Computed values

When a (10-1)-oriented surface of monoclinic SrP7 (P21/c, #14) (terminated by Sr over P) is calculated with r²SCAN, the outer atoms move out from slab middle (Sr) is -0.44 Å. We ran HSE06 on Mg on Si's site next to Mg on Si's site in alpha-quartz SiO2 (P3221) (remark: Mg_Si–Mg_Si(-4) may not be converged; Mg_Si–Mg_Si can rearrange into a lower defect) and found that its binding energy (positive if they attract) (Fermi level at the conduction band's bottom) is -2.75 eV. When a Cu-site vacancy (VCu) in monoclinic CuNb13O33 (C2/m, #12) (at the defect's most favorable μ limit) is calculated with r²SCAN with HSE06 band edges (remark: further charges may be stable; By its imaginary polar vibration the perfect crystal would distort at 0 K, and these numbers are for the undistorted form), the formation energy with Fermi level at valence band top (charge -1) is 1.26 eV. We ran HSE06 on the (100) surface of CrPuO3 (Pnma) (ending in 2 O over Pu, from the bulk band edges) and found that its ionization energy is 4.93 eV. We ran r²SCAN on a (211)-oriented surface of Pu2C3-type yttrium sesquicarbide (terminated by Y over C and C) and found that its work function is 1.96 eV. When a (111)-oriented surface of cubic AsTe (Fm-3m, #225) (terminated by half a plane of Te over As) is calculated with r²SCAN+rVV10, the outer atoms move out from slab middle (Te) is -0.27 Å. We ran r²SCAN with HSE06 band edges on a P atom occupying a Si lattice site (PSi) in stannite-type copper zinc silicon sulfide (at the defect's most favorable μ limit) and found that its formation energy with Fermi level at valence band top (charge +1) is 0.20 eV, its formation energy with Fermi level at valence band top (charge 0) is 1.74 eV, its formation energy with Fermi level at valence band top (charge -1) is 3.54 eV, its formation energy with Fermi level at valence band top (charge -2) is 6.19 eV and its formation energy with Fermi level at valence band top (charge -3) is 9.23 eV. We ran r²SCAN+rVV10 on a (010)-oriented surface of monoclinic BaLaAlTe4 (P21/m, #11) (terminated by Te over BaLaAlTe2, from the bulk band edges) and found that its electron affinity is 4.18 eV. When the (101) surface of Sr3BCNCl2 (Pnma) (ending in half a plane of Sr over C, half a plane of Sr and Cl) is calculated with r²SCAN, the outer atoms move out from slab middle (Sr) is -0.38 Å. When a F–vacancy defect pair (FO–VO) in sinoite (disilicon dinitride oxide) is calculated with PBE0, the transition level above valence band (+3/+1) is 1.26 eV, the transition level above valence band (+1/-1) is 4.23 eV and the transition level above valence band (-1/-2) is 6.41 eV. We ran r²SCAN on a (01-12)-oriented surface of skutterudite Co2Ge3S3 (terminated by half a plane of S over Ge2S2, from the bulk band edges) and found that its electron affinity is 4.13 eV. We ran r²SCAN with HSE06 band edges on S on O's site in Gd2S3-type Y2O3 (Pnma) (site 4c at 0.03 0.25 0.39, in the growth that favours it most) (remark: further charges may be stable) and found that its formation energy with Fermi level in mid gap is 2.88 eV. When a (100)-oriented surface of cubic Laves phase ZrCo2 (terminated by half a plane of Zr over 2 Co) is calculated with r²SCAN, the moment within spheres of topmost atoms (Zr) is 0.36 μB and the moment within spheres of topmost atoms (Co) is 1.56 μB. When a (001)-oriented surface of tetragonal Cu4CdZnSn2S8 (P-42m, #111) (terminated by half a plane of Cu over 2 S and CdSn, from the bulk band edges) is calculated with r²SCAN, the ionization energy is 4.94 eV. We ran r²SCAN+rVV10 with HSE06 band edges on a Se-on-Cd antisite defect (SeCd) in monoclinic Cd3Se2S (Cc, #9) (4a (0.0, 0.24, 0.51)) (remark: further charges may be stable) and found that its transition level above valence band (+2/+1) is 0.17 eV, its transition level below conduction band (+2/+1) is 1.52 eV, its transition level above valence band (+1/0) is 0.59 eV and its transition level below conduction band (+1/0) is 1.10 eV. When H in an interstitial position (H_{i}) in 15R-zinc sulfide (R3m, #160) is calculated with r²SCAN with HSE06 band edges, the transition level above valence band (+1/-1) is 2.13 eV and the transition level below conduction band (+1/-1) is 1.29 eV. When Nd on Pd's site in vysotskite (PdS) (P42/m) (site 4j at 0.47 0.26 0) is calculated with HSE06 (remark: 4f levels left out), the transition level above valence band (+1/0) is 0.83 eV and the transition level below conduction band (+1/0) is 0.02 eV. When a (131)-oriented surface of orthorhombic Bi2TeO6 (Cmce, #64) (terminated by 2 O over 3 O, from the bulk band edges) is calculated with r²SCAN, the electron affinity is 4.88 eV. When F on O's site in SrBiO3 (C2/c) (site 8f at 0.08 0.23 0.06) is calculated with r²SCAN with HSE06 band edges (remark: further charges may be stable), the transition level above valence band (+1/-1) is 1.10 eV and the transition level below conduction band (+1/-1) is 0.29 eV. We ran r²SCAN on a (100)-oriented surface of cubic FeRh2S4 (Fd-3m, #227) (terminated by Fe over 2 S) and found that its work function is 5.19 eV. When a (001)-oriented surface of monoclinic LaY3Se6 (P21/m, #11) (terminated by Se over YSe, from the bulk band edges) is calculated with r²SCAN+rVV10, the ionization energy is 5.00 eV. We ran r²SCAN with HSE06 band edges on a Sb atom occupying a Si lattice site (SbSi) in beta-silicon nitride (P63/m, #176) and found that its zero phonon line (hole capture at charge 0) is 3.35 eV, its relaxation energy (hole capture at charge 0) is 1.18 eV, its mean phonon energy (hole capture at charge 0) is 83 meV, its lower bound on the Huang Rhys factor (hole capture at charge 0) is 14.2, its classical barrier to nonradiative capture (hole capture at charge 0) is 0.99 eV and its emission peak if radiative (hole capture at charge 0) is 2.17 eV. When migration of the Mo interstitial in tetragonal Mo5As4 (I4/m, #87) (path: the easiest that leads in all three directions) is calculated with r²SCAN on a learned potential's paths, the migration barrier in all three directions is 3.77 eV. We ran r²SCAN on a neutral Ga-site vacancy (VGa) in hexagonal ZrPtGa (P-62c, #190) (Ga-rich growth conditions) (remark: ends as Pt on Ga's site beside a vacancy of Pt) and found that its unrelaxed formation energy is 2.73 eV and its change of net moment is 0.0 μB.